Calculated properties

| Crystal | Space group | Case | Method | Remark | Result |
|---|---|---|---|---|---|
| orthorhombic Nb1 O3 Sr1 | #62 | after r2SCAN structural relaxation, unit cell with a < c < b | r²SCAN + SOC | - | areal ballistic conductance for transport normal to the (111) plane 0.495 ×10¹⁵ S/m² |
| dissociative ionization of gaseous TeBr(NH₂) into Te(NH₂) + Br⁺ + 2 e⁻ by electron impact | - | - | ωB97M-V//ωB97X-D3(BJ) | not checked against measurements | E_th (thermochemical, 0 K) 13.89 eV |
| a regular O atom near the interface of amorphous SiO2 on amorphous InGaZnO4 (model 2) | - | 1.3 Å into the amorphous InGaZnO4 from interface 2, total charge +1, reaction: O-H → H on another O, sought towards the channel's middle | r²SCAN + harmonic transition-state theory | one path at one site in one model; only H's modes are counted; no tunnelling; not checked against measurements | H/D KIE for the forward step at 125 °C 3.9; H/D KIE for the forward step at 400 °C 2.5; reverse-rate isotope ratio, H over D, at T = 125 °C 3.8; reverse-rate isotope ratio, H over D, at T = 400 °C 2.4 |
| 4H-SiC(0001̄) with bilayer-height steps and H termination away from the reaction site | - | reaction NH3(g) → NH2* + H* (dissociative adsorption; NH2 goes to the Si atom and H to the C atom) at an atom of a step's edge and a top atom bonded to it (bare Si and bare C), cell cross-section 2.62 nm² parallel to the surface | transition-state theory on RPBE//r²SCAN+rVV10 | r2SCAN+rVV10 missed its lab check on barriers | log10 of the rate in s⁻¹ per unoccupied site for gas-phase reactant at 1 Torr crossing the barrier at 1350 °C 2.9; log10 of the rate in s⁻¹ per unoccupied site for gas-phase reactant at 1 Torr crossing the barrier at 1600 °C 2.9; log10[k(1100 °C)/s⁻¹], starting from the adsorbed state 11.6; log10[k(1350 °C)/s⁻¹], starting from the adsorbed state 11.8; log10[k(1600 °C)/s⁻¹], starting from the adsorbed state 12.0 |
| gas-phase dissociative ionization e⁻ + Ti(NMe2) → Ti⁺ + NMe2 + 2 e⁻ | - | - | PBE0-D3(BJ)//ωB97X-D3(BJ) | not checked against measurements; a ground state's spin is unsure | E_th (thermochemical, 0 K) 9.52 eV |
| alpha-quartz SiO2 | P3221 | Mg on Si's site, net spin 1 μB at charge +1 and 0 μB at charge 0 | HISS | it has rearranged away from the named sites; the same atoms are lower as another defect; such values missed their lab check | relaxation energy in charge state +1, from the equilibrium geometry of charge state 0 1.59 eV; Huang–Rhys factor on the q = +1 potential energy surface, starting from the q = 0 structure 44; ħω_eff, charge state q = +1, along the +1/0 configuration coordinate 31 meV; relaxation energy in charge state 0, from the equilibrium geometry of charge state +1 1.78 eV; Huang–Rhys factor on the q = 0 potential energy surface, starting from the q = +1 structure 43; ħω_eff, charge state q = 0, along the +1/0 configuration coordinate 36 meV |
| surface reaction AlI* ⟶ Al* + I* on the Al/Ni-terminated NiAl(110) slab | - | - | optB88-vdW//rev-vdW-DF2 | the same calculation in rev-vdW-DF2 missed its lab check | transition-state energy relative to the adsorbed reactant 0.68 eV; energy of the activated complex relative to the reactant in the gas phase -1.68 eV |
| bare TiN(100) slab | - | tetrakis(dimethylamido)zirconium adsorbed on a full inhibitor layer of acetylacetone (enol) (bound by Hacac → C5H7O2* + ½ H2; 3.4 per nm²), cell footprint 1.78 nm² | r²SCAN+rVV10 | its electronic state is in doubt | shortest zirconium–hydrogen distance, from the molecule to an inhibitor 3.28 angstrom; Δz of the precursor's Zr from the undisturbed layer's top heavy atom, positive above it 3.8 angstrom; net Bader charge on the adsorbed molecule 0.01 e |
| H_i in a-Ga-Zn-O (Ga:Zn = 1:1) | - | S4 (162-atom structural model) | HSE06 + transition-state theory with r²SCAN prefactors | a learned potential made the glass; the activation energy is too high, to judge by measurements | E_a from an Arrhenius fit of the defect diffusivity over 100–400 °C, charge state +1 1.19 eV; log10 D_0 (cm²/s), q = +1, 100–400 °C -1.6 |
| a-InGaZnO₄ at a low density of 5.24 g/cm³ | - | O atom (bonded to 1 In and 2 Zn at 1.90 to 1.99 Å), quenched structure 4, no defects | DFT-r2SCAN | such values missed their lab check; a learned potential made the glass | C_Q (e²qQ/h) of ¹⁷O 4.98 MHz; electric field gradient asymmetry parameter 0.38 |
| an isolated pair of neutral Br and Pd atoms | - | lowest electronic state found, head-on collision, by centre-of-mass energy | scalar-relativistic CCSD(T) | not checked against measurements | distance of closest approach at 1 eV 1.832 angstrom; distance of closest approach at 3 eV 1.745 angstrom; distance of closest approach at 10 eV 1.580 angstrom; distance of closest approach at 30 eV 1.373 angstrom; distance of closest approach at 100 eV 1.122 angstrom; distance of closest approach at 300 eV 0.896 angstrom |
| hydrolysis of the Ga–P bond in the GaP cluster model Ga(OH)₂(H₂O)-PH₂ by H2O in aqueous solution | - | no further explicit waters, etchant at 1 mol/L, hydrolysis | ωB97M-V/SMD//B3LYP-D4 | this method missed its lab check; the metal has fewer neighbors than in many solids, so may react far more easily than its film; the metal may hold too few waters; ωB97M-V's barriers on metals are below measured ones | ΔG‡ at 25 °C (maximum rise in G from the reactants or any prior minimum) 87.4 kJ mol⁻¹; log10(k_Eyring/s⁻¹) per bond at 25 °C in pure water -2.5 |